C [Fd-3m], In on C's site, net spin 2 μB at charge +1 and 1 μB at charge 0 by HSE06 + one-dimensional multiphonon theory (remark: from an extrapolated curve; other routes probably dominate; such values missed their lab check badly, and real capture can be far faster) -> direct multiphonon capture cross-section at 300 K (hole capture at charge 0) 2.3e-17 cm², direct multiphonon capture cross-section at 150 K (hole capture at charge 0) 2.5e-17 cm², direct multiphonon capture cross-section at 450 K (hole capture at charge 0) 3e-17 cm², direct multiphonon capture coefficient at 300 K (hole capture at charge 0) 3.5e-10 cm³/s, activation energy of the capture cross-section near 300 K (hole capture at charge 0) 0.01 eV